Simulation summary

We ran r2SCAN+rVV10 on Sc3SeS2 [Cmcm] (remark: doubtful: it includes the strain energy of another functional's geometry) and found that its mixing enthalpy with respect to P63/mmc ScS and P63/mmc ScSe is 10.42 meV atom⁻¹.